{"compound": "Ca2Mg2As2O", "space_group": "I4/mmm", "method": "r²SCAN", "avg. Bader charge (Ca) [e]": 1.43, "avg. Bader charge (Mg) [e]": 1.67, "avg. Bader charge (As) [e]": -2.23, "avg. Bader charge (O) [e]": -1.75}
{"compound": "CaY3Se4", "space_group": "#139", "method": "r²SCAN", "formation energy per atom [eV atom⁻¹]": -2.08}
{"compound": "La3MgP2N6", "space_group": "P-3m1", "method": "r²SCAN", "σ_abs/V for a small spherical nanoparticle in water at λ = 400–700 nm [μm²/μm³]": 3.9, "σ_abs/V for a small spherical nanoparticle in water at λ = 700–1350 nm [μm²/μm³]": 7.3}
{"compound": "Na7Fe3O8", "space_group": "#2", "method": "r2SCAN+U", "bulk elastic modulus [GPa]": 58}
{"compound": "LiMgPd2Al2", "space_group": "#164", "method": "r²SCAN", "formation energy per atom [eV atom⁻¹]": -0.70}
{"compound": "K2BaI4", "space_group": "#12", "method": "r2SCAN+rVV10", "K 3p orbital occupancy per atom": 6.0, "centre of gravity of the occupied K 3p states with respect to the top of the valence band [eV]": -12.56, "Ba 5p orbital occupancy per atom": 6.0, "centre of gravity of the occupied Ba 5p states with respect to the top of the valence band [eV]": -12.12, "I 5p orbital occupancy per atom": 5.8, "centre of gravity of the occupied I 5p states with respect to the top of the valence band [eV]": -0.84}
{"compound": "CaYAuZn", "space_group": "#216", "method": "r²SCAN", "Bader volume averaged over Ca sites [Å3]": 13.6, "Bader volume averaged over Y sites [Å3]": 17.2, "Bader volume averaged over Au sites [Å3]": 34.5, "Bader volume averaged over Zn sites [Å3]": 26.6}
{"compound": "CsNaPbF6", "space_group": "P312", "method": "r2SCAN shifted to the HSE06 gap", "direct absorption edge (α = 1 μm⁻¹) [eV]": 5.91, "calculated offset of the absorption onset above the band gap [eV]": 0.15, "direct absorption edge (α = 10 μm⁻¹) [eV]": 6.26, "coefficient of direct absorption for 589 nm light [per μm]": 0.00, "theoretical maximum power conversion efficiency of a 0.5 μm thick solar cell from direct absorption [%]": 0.0}